First-principles data

PBEsol predicts that MnNiSSe in Pmc2_1, orthorhombic (under uniaxial strain of +0.5% in the [100] direction) has a d_max from Se to its first coordination shell of 2.472 Å.
PBE predicts that Cd2ZnS2Se in Imm2, orthorhombic ((010) biaxial strain, ε = -2.4%) has a d_max from Se to its first coordination shell of 2.632 Å and a strain component in the direction normal to (010) of 2.229 %.